According to r2SCAN+U+rVV10, monoclinic lithium titanium chloride LiTi$_2$Cl$_6$ in No. 12 has an effective mass of electrons of 14.00 m_0.
According to r²SCAN, Sr4CaO5 in I4/m has an effective mass of electrons of 0.54 m_0.
At the r2SCAN+rVV10 level, monoclinic indium bromide In$_4$Br$_7$ in No. 15 shows an effective mass of electrons of 0.84 m_0.
According to r²SCAN, K3PrSb2O6 in P-3m1 has an effective mass of electrons of 0.86 m_0.
According to r²SCAN, LaAcN2 in R-3m has an effective mass of electrons of 0.27 m_0.
At the r2SCAN+rVV10 level, monoclinic C$_6$H$_8$N$_{10}$ in No. 14 shows an effective mass of electrons of 3.80 m_0.
According to r²SCAN, K3Bi2V3O12 in C2/c has an effective mass of electrons of 3.70 m_0.
At the r²SCAN level, CuCdF5 in P-1 shows an effective mass of electrons of 3.70 m_0.